## orthorhombic IrPdSi2 (Pmm2), Ga_Si defect (site 4 of 6), 16.7% Ga
r2SCAN meta-GGA results
unit-cell edge length a: 2.966 Å
b-axis lattice constant: 3.645 Å
c: 15.49 Å
mean distance between the dopant and its 12 nearest neighbours: 2.740 Å
lattice volume change on a per-atom basis: 0.881 %

## tetragonal Ba2Sb (I4/mmm)
PET-OMAD-S (machine-learned potential) results
formation energy per atom: -0.86 eV/atom

## tetragonal YSi2TaO8 (I-4), V_Si^× defect (site 1 of 2), 24-atom cell
WC results
M_tot per cell: 4 μB
largest single-site spin moment (m_max): 0.430 μB

## Hf2S2TeSe (P3m1)
DFT-LDA results
remark: doubtful
electronic density of states near the Fermi level (within about 0.4 eV): 0.181 states/eV per atom

## Bi2Sb2SeTe5 (Cm), sheet, 1 layer
PBE+D3(BJ) results
calculated band gap: 0.74 eV

## Cs2Pt3S2Se2 (Fmm2), (110) surface, 8.4 Å film
DFT (PBEsol) results
mean NN distance: 2.595 Å
distance between the top and bottom atomic planes of the slab: 7.279 Å
shortest interatomic distance d_min: 2.224 Å

## 3R-MoSe2, two-dimensional (2D) nanosheet, 2 layers
DFT-LDA results
conduction-band effective mass: 0.66 m0

## tetragonal Ti2CN (P4/mmm), V_N^× defect, 32-atom cell
DFT (PBE) results
electronic density of states near the Fermi level (within about 0.4 eV): 0.306 states/eV per atom

## orthorhombic SnSiO4(100) surface (Pmn21), 7.4 Å film
PBEsol+D3(BJ) results
E_vac − E_VBM: 6.49 eV

## orthorhombic InS(010) surface, 5.3 Å film
DFT-LDA results
remark: doubtful: it includes the strain energy of another functional's geometry
surface formation energy: 0.72 J/m2

## cubic Pb4TeSe3 (Pm-3m)
PET-OMAD-S (machine-learned potential) results
enthalpy of mixing ΔH_mix from the Fm-3m end members PbTe and PbSe: 24.55 meV per atom

## hexagonal InTe (P63/mmc), two-dimensional (2D) nanosheet, 2 layers
r²SCAN+D3(BJ) results
electron affinity χ: 3.95 eV

## monoclinic Hf4Zr6AlVN12 (C2)
r2SCAN meta-GGA results
electronic density of states near the Fermi level (within about 0.4 eV): 0.292 states/eV per atom
spin polarisation near the Fermi level: 14.64 %
largest single-site spin moment (m_max): 1.716 μB

## LiMg2Pt (R-3m), under +2% of biaxial strain in the (111) plane
DFT (PBE) results
electronic density of states near the Fermi level (within about 0.4 eV): 0.356 states/eV per atom

## trigonal GaAl2Sb3 (P3m1)
r2SCAN meta-GGA results
calculated largest eigenvalue gap in the neighborhood of the Fermi level: 0.848 eV
calculated HOMO-LUMO gap: 0.848 eV

## BaZrAg2Sb4 (P4mm), Sc substituting for Zr, 1 in 4
DFT-LDA results
unit-cell edge length a: 4.257 Å
c: 10.94 Å
mean distance between the dopant and its 12 nearest neighbours: 3.175 Å
lattice volume change on a per-atom basis: 0.119 %

## cubic Fe(001) surface (Fm-3m), 13.6 Å film
DFT (PBEsol) results
remark: doubtful
mean NN distance: 2.346 Å
distance between the top and bottom atomic planes of the slab: 11.76 Å
shortest interatomic distance d_min: 2.326 Å

## tetragonal HfGeZrTiO8 (I-4)
WC results
calculated band gap: 3.26 eV

## tetragonal TaVTe8 (P422)
DFT (PBE) results
formation energy per atom: -0.22 eV/atom

## fcc Ni(001) surface, 7.0 Å film
DFT (PBE) results
electronic density of states near the Fermi level (within about 0.2 eV): 1.817 states/eV per atom
spin polarisation near the Fermi level: -82.00 %
largest single-site spin moment (m_max): 0.762 μB

## tetragonal Cd2ZnS2Se(100) surface (I-4m2), 6.1 Å film
DFT (PBEsol) results
E_vac − E_VBM: 5.61 eV

## Ti, (10-10) surface slab, about 13 Å thick, with Ta for the outermost Ti
DFT (PBE) results
WF: 4.14 eV

## KF (Fm-3m), neutral F vacancy, 32-atom cell, F-rich
rVV10 results
remark: doubtful: it includes the strain energy of another functional's geometry
energy of formation: 6.57 eV

## YAl3N4 (P3m1), (11-20) surface, 6.5 Å film
DFT (PBE) results
mean NN distance: 1.890 Å
distance between the top and bottom atomic planes of the slab: 5.723 Å
shortest interatomic distance d_min: 1.805 Å